crystal, case, method, remark, zero-point correction to the co-adsorption energy of both molecules before reaction [eV]
"a-SiO2 surface, OH coverage 4.1 nm⁻²", "etch step (*O)2SiF2 + HF(g) + NH3(g) → (*O)SiF3 + *OH + NH3(g) (HF breaking the Si-O back bond, with NH3 as the proton's relay; once the site has reacted with 1 HF), one Si at the site coordinated before the step to F at 1.57 and 1.58 Å and O at 1.59 and 1.61 Å, 1.45 nm² simulation cell", r2SCAN+rVV10, "a proton is already shared or passed in the adsorbed state; one patch of a glass that a learned potential made; one site of one small amorphous model; the surface is metastable, as it has a lower form", 0.17
"a-Si2N2O (1.7 NH2 nm⁻², 3.4 OH nm⁻², 3.4 NH nm⁻²)", "etch step (*NH)(*O)SiF2 + HF(g) + H2O(g) → (*NH)SiF3 + *OH + H2O(g) (HF breaking the Si-O back bond, with H2O as the proton's relay; once the site has reacted with 1 HF), at the Si initially bonded to F at 1.58 and 1.60 Å, O at 1.62 Å and N at 1.68 Å, breaking its 1.62 Å bond, 1.18 nm² cell", r2SCAN+rVV10, "one patch of a glass that a learned potential made; one site of one small amorphous model; the surface is metastable, as it has a lower form", 0.13